Compound; System; Functional; Remark; XPS chemical shift of Ga 2p3/2 from the substrate component [eV]
amorphous InGaZnO4 with 6.9 OH per nm²; "surface Ga atom (bonded to 3 O, and to F of the adsorbate; 1.2 Å below the adsorbate-free surface's top heavy atom) beside reacted HF (split into F (on Ga) and H (on O)), coverage 0.86 per nm²"; PBEsol ΔSCF on r²SCAN+rVV10 geometries; "its lab check passed, but had no case like this; one small patch, and a learned potential made the glass; the surface is metastable, as it has a lower form; other products may be lower"; 0.63